First-principles data

Mg4CdZnS6 in P2/m; PET-MAD-S 1.6 (machine-learned potential); atomic volume 17.9 Å³ per atom
GaTiO in P4/nmm; rVV10; density of states within about 0.2 eV of the Fermi energy 0.498 states/eV per atom; isotropic shear modulus μ (Hill approximation) 40.05 GPa; polycrystalline Young's modulus (Hill) 104.8 GPa; stiffness matrix element C11 72.63 GPa; stiffness matrix element C12 62.61 GPa; stiffness matrix element C13 56.02 GPa
Al in Cmcm; PET-OMAD-S (machine-learned potential); lowest ω_opt(Γ) (< 0 if imaginary) 164.3 cm-1
NaSrInF6 in P312; r2SCAN meta-GGA; atomic volume 15.9 Å³ per atom